* amorphous silicon boron lithium oxide (B/(Si+B+Li) = 0.4, Li/(Si+B+Li) = 0.06): r2SCAN+rVV10 (remark: a learned potential made the glass) mass density (ρ) 2.177 g/cc, Young's modulus 47.564 GPa, mean number of nearest neighbours around a cation 3.622, avg. bond length 1.558 Å, energy of formation from the elements -2.792 eV atom⁻¹
* a-Se-As-In-Ag (21 at.% As, 17 at.% In and 5 at.% Ag, balance Se): r2SCAN+rVV10 (remark: a learned potential made the glass) mass density (ρ) 5.14 g/cc
* a-Ge-Se-Sb (30 at.% Se and 25 at.% Sb, balance Ge): r2SCAN+rVV10 (remark: a learned potential made the glass) mass density (ρ) 5.313 g/cc, Young's modulus 39.185 GPa, CN_avg 3.220, avg. bond length 2.585 Å, energy of formation from the elements 0.004 eV atom⁻¹
* a-W-N-Au (29 at.% N and 8 at.% Au, balance W): r2SCAN (remark: a learned potential made the glass) mass density (ρ) 16.094 g/cc, CN_avg 9.594, avg. bond length 2.678 Å, energy of formation from the elements 0.150 eV atom⁻¹
* amorphous hafnium magnesium aluminum oxide (Mg/(Hf+Mg+Al) = 0.26, Al/(Hf+Mg+Al) = 0.1): r2SCAN+rVV10 (remark: a learned potential made the glass) mass density (ρ) 7.690 g/cc, Young's modulus 141.237 GPa, mean number of nearest neighbours around a cation 5.792, avg. bond length 2.063 Å, energy of formation from the elements -3.516 eV atom⁻¹
* a-HfSrON (33.1 at.% Hf, 6.8 at.% Sr, 34.3 at.% O and 25.8 at.% N): r2SCAN+rVV10 (remark: a learned potential made the glass) mass density (ρ) 8.819 g/cc, Young's modulus 132.383 GPa, mean number of nearest neighbours around a cation 5.838, avg. bond length 2.216 Å, energy of formation from the elements -2.774 eV atom⁻¹
* a-Sb-Te-Ge-S (26 at.% Te, 24 at.% Ge and 14 at.% S, balance Sb): r2SCAN+rVV10 (remark: a learned potential made the glass) mass density (ρ) 5.41 g/cc
* amorphous Zn51Sn28Ga21 oxide: r2SCAN+rVV10 (remark: a learned potential made the glass) mass density (ρ) 5.91 g/cc